First-principles data

Task: estimate the r2SCAN+rVV10 result for the reaction Hacac → C5H7O2* + H* (by C-H scission, with further changes of bonds; Hacac = acetylacetone (enol)) on bare Pt(111) surface (1.07 nm² supercell) (remark: its electronic state is in doubt).
Answer: qB(reacting Pt, TS) from Bader charge analysis 0.02 e, qB(reacting C, TS) from Bader charge analysis -0.13 e and qB(reacting H, TS) from Bader charge analysis 0.10 e